Simulation summary

In4GaSb5 (Imm2), -2.4% biaxial strain in the (001) plane by HSE06 hybrid DFT → calculated band gap E<sub>g</sub> 0.34 eV [lab value: unstrained Ga0.2In0.8Sb (alloy, F-43m): band gap 0.23 eV (polycrystal, 300 K, electrical and optical)]
Cd<sub>3</sub>SeTe<sub>2</sub> (I-4m2, no. 119) by HSE06@PBE → calculated band gap E<sub>g</sub> 1.27 eV